First-principles data

Within PBEsol on rescaled r2SCAN geometries, a free-standing 1.18 nm thick (111) film of Al3Sc (No. 221) (5 atomic layers thick, top surface covered by an ordered oxygen overlayer at 3.5 atoms nm⁻², T = 300 K, current ∥ [1-21]) (remark: not checked against measurements) is found to have a ballistic Landauer conductance per width of 4.88 G₀/nm, a ballistic conductance per unit area of 0.322 ×10¹⁵ S/m², a specific ballistic conductance (G/A) divided by its bulk value of 0.568, a relative conductivity σ/σ_bulk (constant-τ approximation, same τ for both) of 0.268 and a ballistic conductance relative to the clean film along the same crystal direction of 0.922.
A free-standing 1.16 nm thick (100) film of Nb (No. 229) (number of atomic layers: 7, T: 300 K, transport axis: [011]) was studied in r²SCAN (remark: not checked against measurements), where its ballistic electrical conductance per unit width with a rigid -0.2 eV shift of the Fermi level equals 17.6 G₀/nm, its ballistic electrical conductance per unit width with a rigid -0.1 eV shift of the Fermi level equals 18.5 G₀/nm, its ballistic electrical conductance per unit width with a rigid +0.1 eV shift of the Fermi level equals 14.2 G₀/nm and its ballistic electrical conductance per unit width with a rigid +0.2 eV shift of the Fermi level equals 13.4 G₀/nm.
A free-standing 1.42 nm thick (111) film of Ag (No. 225) (number of atomic layers: 6, T: 300 K, transport axis: [1-21]) was studied in PBEsol + non-self-consistent spin-orbit coupling on rescaled r2SCAN geometries (remark: not checked against measurements), where its ballistic Landauer conductance per width equals 15.6 G₀/nm, its ballistic conductance per unit area equals 0.862 ×10¹⁵ S/m², its specific ballistic conductance (G/A) divided by its bulk value equals 0.973 and its relative conductivity σ/σ_bulk (constant-τ approximation, same τ for both) equals 0.949.
Within PBEsol on rescaled r2SCAN geometries, a free-standing 1.77 nm thick (110) film of Ir (Fm-3m) (13 atomic layers, 300 K, current along [1-10]) (remark: not checked against measurements) is found to have a ballistic electrical conductance per unit width with a rigid -0.2 eV shift of the Fermi level of 34.1 G₀/nm, a ballistic electrical conductance per unit width with a rigid -0.1 eV shift of the Fermi level of 33.6 G₀/nm, a ballistic electrical conductance per unit width with a rigid +0.1 eV shift of the Fermi level of 34.9 G₀/nm and a ballistic electrical conductance per unit width with a rigid +0.2 eV shift of the Fermi level of 36.3 G₀/nm.
Within PBEsol on rescaled r2SCAN geometries, a free-standing 0.35 nm thick (10-10) film of VSi2 (No. 180) (5 atomic planes, both surfaces truncated at the Si plane 0.64 Å above the next Si plane, current in the [0001] direction at 300 K) (remark: not checked against measurements; functionals differ widely on its moments) is found to have a ballistic Landauer conductance per width of 2.24 G₀/nm, a ballistic conductance per unit area of 0.499 ×10¹⁵ S/m², a specific ballistic conductance (G/A) divided by its bulk value of 1.14 and a relative conductivity σ/σ_bulk (constant-τ approximation, same τ for both) of 1.53.
A free-standing 0.45 nm thick (112) film of NbAs (No. 109) (4 atomic layers thick, inequivalent surfaces, Nb termination on top, current in the [11-1] direction at 300 K) was studied in PBEsol + non-self-consistent spin-orbit coupling on rescaled r2SCAN geometries (remark: not checked against measurements), where its ballistic electrical conductance per unit width with a rigid -0.2 eV shift of the Fermi level equals 2.99 G₀/nm, its ballistic electrical conductance per unit width with a rigid -0.1 eV shift of the Fermi level equals 1.53 G₀/nm, its ballistic electrical conductance per unit width with a rigid +0.1 eV shift of the Fermi level equals 1.03 G₀/nm and its ballistic electrical conductance per unit width with a rigid +0.2 eV shift of the Fermi level equals 2.08 G₀/nm.
A free-standing 0.2 nm thick (0001) film of Co (No. 194) (1-atomic-layer slab, [11-20] transport direction, 300 K) was studied in GGA-PBEsol (remark: not checked against measurements), where its ballistic electrical conductance per unit width with a rigid -0.2 eV shift of the Fermi level equals 7.57 G₀/nm, its ballistic electrical conductance per unit width with a rigid -0.1 eV shift of the Fermi level equals 7.87 G₀/nm, its ballistic electrical conductance per unit width with a rigid +0.1 eV shift of the Fermi level equals 8.26 G₀/nm and its ballistic electrical conductance per unit width with a rigid +0.2 eV shift of the Fermi level equals 8.32 G₀/nm.
A free-standing 1.81 nm thick (111) film of Ta (No. 229) (number of atomic layers: 19, T: 300 K, transport axis: [10-1]) was studied in RPBE on rescaled r2SCAN geometries (remark: not checked against measurements; functionals differ widely on its moments), where its ballistic electrical conductance per unit width with a rigid -0.2 eV shift of the Fermi level equals 18.0 G₀/nm, its ballistic electrical conductance per unit width with a rigid -0.1 eV shift of the Fermi level equals 16.4 G₀/nm, its ballistic electrical conductance per unit width with a rigid +0.1 eV shift of the Fermi level equals 14.9 G₀/nm and its ballistic electrical conductance per unit width with a rigid +0.2 eV shift of the Fermi level equals 13.7 G₀/nm.
Within RPBE on rescaled r2SCAN geometries, a free-standing 1.82 nm thick (111) film of IrAl (Pm-3m) (21 atomic layers, both faces Al-terminated, 300 K, current along [1-21]) (remark: not checked against measurements) is found to have a ballistic electrical conductance per unit width with a rigid -0.2 eV shift of the Fermi level of 11.6 G₀/nm, a ballistic electrical conductance per unit width with a rigid -0.1 eV shift of the Fermi level of 9.84 G₀/nm, a ballistic electrical conductance per unit width with a rigid +0.1 eV shift of the Fermi level of 7.58 G₀/nm and a ballistic electrical conductance per unit width with a rigid +0.2 eV shift of the Fermi level of 6.72 G₀/nm.
A free-standing 0.98 nm thick (100) film of PtAl (No. 198) (8 atomic layers, both surfaces Al/Pt-terminated and cut 0.92 Å above the next Al/Pt plane, T = 300 K, transport along the higher-conductivity in-plane <100> direction) was studied in PBEsol on rescaled r2SCAN geometries (remark: not checked against measurements), where its ballistic Landauer conductance per width equals 5.36 G₀/nm, its ballistic conductance per unit area equals 0.426 ×10¹⁵ S/m², its specific ballistic conductance (G/A) divided by its bulk value equals 2.04 and its relative conductivity σ/σ_bulk (constant-τ approximation, same τ for both) equals 1.87.
A free-standing 0.61 nm thick (001) film of TiAl (No. 123) (indices of the four-atom cell, 3 atomic layers, both faces Al-terminated, 300 K, current along [1-10]) was studied in RPBE on rescaled r2SCAN geometries (remark: not checked against measurements), where its ballistic electrical conductance per unit width with a rigid -0.2 eV shift of the Fermi level equals 5.05 G₀/nm, its ballistic electrical conductance per unit width with a rigid -0.1 eV shift of the Fermi level equals 3.88 G₀/nm, its ballistic electrical conductance per unit width with a rigid +0.1 eV shift of the Fermi level equals 2.89 G₀/nm and its ballistic electrical conductance per unit width with a rigid +0.2 eV shift of the Fermi level equals 3.94 G₀/nm.
Within PBEsol on rescaled r2SCAN geometries, a free-standing 0.43 nm thick (0001) film of Os (No. 194) (number of atomic layers: 2, T: 300 K, transport axis: [1-100]) (remark: not checked against measurements) is found to have a ballistic Landauer conductance per width of 9.27 G₀/nm, a ballistic conductance per unit area of 1.67 ×10¹⁵ S/m², a specific ballistic conductance (G/A) divided by its bulk value of 1.47 and a relative conductivity σ/σ_bulk (constant-τ approximation, same τ for both) of 1.07.
A free-standing 0.72 nm thick (100) film of Cu (No. 225) (4 atomic layers thick, top surface covered by an ordered hydrogen overlayer at 7.8 atoms nm⁻², T = 300 K, current ∥ [001]) was studied in r²SCAN (remark: not checked against measurements), where its ballistic electrical conductance per unit width with a rigid -0.2 eV shift of the Fermi level equals 6.53 G₀/nm, its ballistic electrical conductance per unit width with a rigid -0.1 eV shift of the Fermi level equals 5.68 G₀/nm, its ballistic electrical conductance per unit width with a rigid +0.1 eV shift of the Fermi level equals 6.20 G₀/nm and its ballistic electrical conductance per unit width with a rigid +0.2 eV shift of the Fermi level equals 5.73 G₀/nm.
A free-standing 1.21 nm thick (110) film of NiAl (No. 221) (6 atomic layers thick, top surface covered by an ordered oxygen overlayer at 8.6 atoms nm⁻², T = 300 K, current ∥ [001]) was studied in RPBE on rescaled r2SCAN geometries (remark: not checked against measurements), where its ballistic electrical conductance per unit width with a rigid -0.2 eV shift of the Fermi level equals 12.4 G₀/nm, its ballistic electrical conductance per unit width with a rigid -0.1 eV shift of the Fermi level equals 12.1 G₀/nm, its ballistic electrical conductance per unit width with a rigid +0.1 eV shift of the Fermi level equals 12.0 G₀/nm and its ballistic electrical conductance per unit width with a rigid +0.2 eV shift of the Fermi level equals 12.5 G₀/nm.
A free-standing 0.78 nm thick (001) film of MoSi2 (No. 139) (atomic layers: 6, termination: Si on Mo (both surfaces), as-cut outer layer spacing: 1.29 Å, adsorbate: N (ordered, top surface), coverage: 9.7 atoms/nm², temperature: 300 K, current direction: [110]) was studied in PBEsol on rescaled r2SCAN geometries (remark: not checked against measurements), where its ballistic Landauer conductance per width equals 6.29 G₀/nm, its ballistic conductance per unit area equals 0.625 ×10¹⁵ S/m², its specific ballistic conductance (G/A) divided by its bulk value equals 5.13 and its relative conductivity σ/σ_bulk (constant-τ approximation, same τ for both) equals 3.26.
A free-standing 2.28 nm thick (001) film of TaP (No. 109) (thickness: 16 atomic layers, termination: asymmetric (Ta on top), temperature: 300 K, transport axis: in-plane <100> with the higher conductance) was studied in PBEsol on rescaled r2SCAN geometries (remark: not checked against measurements; functionals differ widely on its moments), where its ballistic electrical conductance per unit width with a rigid -0.2 eV shift of the Fermi level equals 13.8 G₀/nm, its ballistic electrical conductance per unit width with a rigid -0.1 eV shift of the Fermi level equals 13.4 G₀/nm, its ballistic electrical conductance per unit width with a rigid +0.1 eV shift of the Fermi level equals 9.90 G₀/nm and its ballistic electrical conductance per unit width with a rigid +0.2 eV shift of the Fermi level equals 7.93 G₀/nm.